Calculated properties

[r2SCAN meta-GGA] AuGeS [Pmn21], at 300 K (remark: metallic, and in good metals electrons carry most of the heat; the lattice part leaves out scattering by electrons, so may be too high): grain-interior phonon thermal conductivity parallel to a at 100 nm grain size = 2.5 W m⁻¹ K⁻¹, b-axis κph within one 100 nm crystallite = 1.8 W m⁻¹ K⁻¹, κL along c in a single 100 nm grain = 2.6 W m⁻¹ K⁻¹
[r2SCAN meta-GGA] SrCaSn [Pnma], at 300 K: upper cut-off frequency enclosing 50% of the integrated spectral thermal conductivity κ(ω) = 44 cm⁻¹, upper cut-off frequency enclosing 90% of the integrated spectral thermal conductivity κ(ω) = 79 cm⁻¹
[r2SCAN meta-GGA] TbRhO3 [Pnma], at 600 K: grain-interior phonon thermal conductivity parallel to a at 100 nm grain size = 2.6 W m⁻¹ K⁻¹, b-axis κph within one 100 nm crystallite = 2.4 W m⁻¹ K⁻¹, κL along c in a single 100 nm grain = 2.1 W m⁻¹ K⁻¹
[r2SCAN meta-GGA] V₃Sb₂ [#12]: mean on-site interatomic force constant (IFC) for V = 138 N/m, mean on-site interatomic force constant (IFC) for Sb = 143 N/m
[r2SCAN meta-GGA] La₂NHTe [#119], at a temperature of 600 K: frequency ω at which the normalized cumulative κL of 100 nm grains reaches 50% = 66 cm⁻¹, frequency ω at which the normalized cumulative κL of 100 nm grains reaches 90% = 140 cm⁻¹
[r2SCAN meta-GGA] Sr₂CuF₆ [#64]: vibrational free energy at 50 K = 43 meV/atom, vibrational free energy at 100 K = 41 meV/atom, vibrational free energy at 200 K = 27 meV/atom, vibrational free energy at 298 K = 3 meV/atom, vibrational free energy at 600 K = -111 meV/atom, vibrational free energy at 1000 K = -319 meV/atom
[r2SCAN meta-GGA] YTiGe [#139]: 298 K rms displacement ⟨u_c²⟩^(1/2) of yttrium atoms = 0.074 Å, u_rms of Y perpendicular to c at 298 K = 0.076 Å, 298 K rms displacement ⟨u_c²⟩^(1/2) of titanium atoms = 0.071 Å, u_rms of Ti perpendicular to c at 298 K = 0.086 Å, 298 K rms displacement ⟨u_c²⟩^(1/2) of germanium atoms = 0.077 Å, u_rms of Ge perpendicular to c at 298 K = 0.075 Å
[r2SCAN+rVV10] BaCa₂Sb₂ [#164]: one-dimensional rms displacement of Ba atoms at 0 K = 0.043 Å, one-dimensional rms displacement of Ca atoms at 0 K = 0.055 Å, one-dimensional rms displacement of Sb atoms at 0 K = 0.042 Å